Calculated properties

WC-type zirconium monosulfide by r²SCAN -> density 5.72 g/cm³, energy above competing phases -196 meV/atom, states at Fermi level 0.07 per eV per atom
SrMn₂Sb₂ in I4/mmm, No. 139 by r²SCAN -> density 5.52 g/cm³, energy above competing phases 21 meV/atom, cohesive energy 3.33 eV/atom
ZrTi₂Ni₉ in R3̄m, No. 166 by r²SCAN -> density 8.34 g/cm³, energy above competing phases 21 meV/atom, cohesive energy 5.18 eV/atom, states at Fermi level 0.23 per eV per atom
LaGe in Pnma, no spin by r2SCAN+rVV10 -> density 6.59 g/cm³, cohesive energy 5.08 eV/atom, states at Fermi level 0.785 per eV per atom
HgWO4 in C2/c by r²SCAN -> density 9.07 g/cm³, energy above competing phases -29 meV/atom, cohesive energy 5.00 eV/atom [observed: density = 9.212 g/cm³ (monoclinic)]
BaCrS₂ in P4/nmm, No. 129 by r²SCAN -> density 4.32 g/cm³, energy above competing phases 14 meV/atom, cohesive energy 4.52 eV/atom, states at Fermi level 0.09 per eV per atom
Mg₂Cd₃TeS₄ in Cmc2₁, No. 36 by r²SCAN -> density 4.12 g/cm³, energy above competing phases 33 meV/atom, cohesive energy 3.15 eV/atom
Mg₃In in P6₃/mmc, No. 194 by r²SCAN -> density 3.51 g/cm³, cohesive energy 1.99 eV/atom, states at Fermi level 0.431 per eV per atom
CaPbAl₄O₈ in Imm2, No. 44 by r²SCAN -> density 4.46 g/cm³, energy above competing phases 24 meV/atom, cohesive energy 6.00 eV/atom
LaGdO₂ in I4₁/amd, No. 141 by r²SCAN -> density 8.63 g/cm³, cohesive energy 6.39 eV/atom, states at Fermi level 0.454 per eV per atom
Al2SeS2 in I41md by r2SCAN+rVV10 -> density 2.73 g/cm³, energy above competing phases 18 meV/atom, cohesive energy 4.42 eV/atom
V6O13 in C2/m by r2SCAN+U -> density 3.92 g/cm³, energy above competing phases -2 meV/atom, states at Fermi level 0.10 per eV per atom [observed: density = 3.92 g/cm³]
Sc2InAl in Fm-3m by r²SCAN -> density 4.62 g/cm³, energy above competing phases 53 meV/atom, cohesive energy 3.97 eV/atom, states at Fermi level 0.46 per eV per atom
ordered Mg₀.₇₅Hg₀.₂₅Te in P4̄3m, No. 215 by r2SCAN+rVV10 -> density 4.83 g/cm³, energy above competing phases 10 meV/atom, cohesive energy 2.83 eV/atom
LaNiCd in Cmcm, No. 63 by PBEsol -> density 7.95 g/cm³, energy above competing phases 19 meV/atom, states at Fermi level 0.67 per eV per atom
stoiberite (Cu₅V₂O₁₀) by r2SCAN+U+rVV10 -> density 5.02 g/cm³, energy above competing phases 12 meV/atom [observed: density = 4.96 g/cm³ (stoiberite, calculated from X-ray cell)]